Calculated properties

At the r²SCAN+DMFT at 600 K with a fixed double counting, paramagnetic level, LiTi(CN$_2$)$_2$ (R$\bar{3}$m) (double counting: fixed, bands: r2scan, kelvin: 600) shows a paramagnet's gap by DMFT of 0.0 eV, a paramagnet's largest lasting local moment along one axis by DMFT of 0.43 μB and a largest instantaneous local moment along one axis by DMFT of 1.45 μB.
At the PBEsol+DMFT at 600 K with a fixed double counting, paramagnetic level, TiAg2 (P-3m1) shows a paramagnet's gap by DMFT of 0.0 eV, a mass enhancement by DMFT of 1.23, an electronic heat capacity coefficient γ by DMFT, per formula unit of 8.6 mJ/(mol K²), a largest instantaneous local moment along one axis by DMFT of 1.72 μB and a paramagnet's largest lasting local moment along one axis by DMFT of 0.32 μB.
According to PBEsol+DMFT at 600 K with a fixed double counting, paramagnetic, Ti$_2$Cr$_2$AlC$_3$ (P6$_3$/mmc) (double counting: fixed, bands: pbesol, kelvin: 600) has a paramagnet's gap by DMFT of 0.0 eV, a mass enhancement by DMFT of 1.61, an electronic heat capacity coefficient γ by DMFT, per formula unit of 18.3 mJ/(mol K²), a paramagnet's largest lasting local moment along one axis by DMFT of 0.67 μB and a largest instantaneous local moment along one axis by DMFT of 2.03 μB.
According to PBEsol+DMFT at 600 K with a fixed double counting, paramagnetic, NbV2Ga (P42/mmc) (double counting: fixed, bands: pbesol, kelvin: 600) has a paramagnet's gap by DMFT of 0.0 eV, a mass enhancement by DMFT of 1.50, an electronic heat capacity coefficient γ by DMFT, per formula unit of 29.1 mJ/(mol K²), a paramagnet's largest lasting local moment along one axis by DMFT of 0.70 μB and a largest instantaneous local moment along one axis by DMFT of 2.02 μB.
According to PBEsol+DMFT at 600 K with a fixed double counting, paramagnetic, Cr$_4$CH$_3$ (R$\bar{3}$m) (double counting: fixed, bands: pbesol, kelvin: 600) has a paramagnet's gap by DMFT of 0.0 eV, a mass enhancement by DMFT of 2.20, an electronic heat capacity coefficient γ by DMFT, per formula unit of 29.1 mJ/(mol K²), a paramagnet's largest lasting local moment along one axis by DMFT of 1.42 μB and a largest instantaneous local moment along one axis by DMFT of 2.57 μB.
At the PBEsol+DMFT at 600 K with a fixed double counting, paramagnetic level, NbCr2GaC2 (P63/mmc) (double counting: fixed, bands: pbesol, kelvin: 600) shows a paramagnet's gap by DMFT of 0.0 eV, a mass enhancement by DMFT of 2.28, an electronic heat capacity coefficient γ by DMFT, per formula unit of 37.3 mJ/(mol K²), a paramagnet's largest lasting local moment along one axis by DMFT of 1.13 μB and a largest instantaneous local moment along one axis by DMFT of 2.23 μB.
At the PBEsol+DMFT at 600 K with a fixed double counting, paramagnetic level, TiMoMnRu$_3$Ga$_2$ (Cmme) (double counting: fixed, bands: pbesol, kelvin: 600) shows a paramagnet's gap by DMFT of 0.0 eV, a mass enhancement by DMFT of 2.09, an electronic heat capacity coefficient γ by DMFT, per formula unit of 33.3 mJ/(mol K²), a paramagnet's largest lasting local moment along one axis by DMFT of 1.29 μB and a largest instantaneous local moment along one axis by DMFT of 2.31 μB.
At the PBEsol+DMFT at 600 K with a fixed double counting, paramagnetic level, La$_2$FeSi$_4$ (Amm2) (double counting: fixed, kelvin: 600) shows a paramagnet's gap by DMFT of 0.0 eV, a mass enhancement by DMFT of 1.70, an electronic heat capacity coefficient γ by DMFT, per formula unit of 25.6 mJ/(mol K²), a paramagnet's largest lasting local moment along one axis by DMFT of 1.00 μB and a largest instantaneous local moment along one axis by DMFT of 1.90 μB.
At the PBEsol+DMFT at 600 K with a fixed double counting, paramagnetic level, Cu$_6$Co$_2$Al$_5$Se$_{12}$ (P$\bar{4}$m2) (double counting: fixed, bands: pbesol, kelvin: 600) shows a paramagnet's gap by DMFT of 0.0 eV, a mass enhancement by DMFT of 1.79, an electronic heat capacity coefficient γ by DMFT, per formula unit of 27.4 mJ/(mol K²), a paramagnet's largest lasting local moment along one axis by DMFT of 0.59 μB and a largest instantaneous local moment along one axis by DMFT of 1.57 μB.
According to r²SCAN+DMFT at 600 K with a fixed double counting, paramagnetic, Ti8C (Fm-3m) (double counting: fixed, bands: r2scan, kelvin: 600) has a paramagnet's gap by DMFT of 0.0 eV, a mass enhancement by DMFT of 1.17, an electronic heat capacity coefficient γ by DMFT, per formula unit of 24.4 mJ/(mol K²), a paramagnet's largest lasting local moment along one axis by DMFT of 0.20 μB and a largest instantaneous local moment along one axis by DMFT of 1.65 μB.
At the r²SCAN+DMFT at 600 K with J = 1 eV and a fixed double counting, paramagnetic level, Zr$_6$MnTe$_2$ (P$\bar{6}$2m) (j: 1.0, double counting: fixed, bands: r2scan, kelvin: 600) shows a paramagnet's gap by DMFT of 0.0 eV and a largest instantaneous local moment along one axis by DMFT of 2.54 μB.
According to PBEsol+DMFT at 600 K with a fixed double counting, paramagnetic, Tc$_3$Mn$_4$Os (Pm) (double counting: fixed, kelvin: 600) has a paramagnet's gap by DMFT of 0.0 eV, a paramagnet's largest lasting local moment along one axis by DMFT of 2.10 μB and a largest instantaneous local moment along one axis by DMFT of 2.84 μB.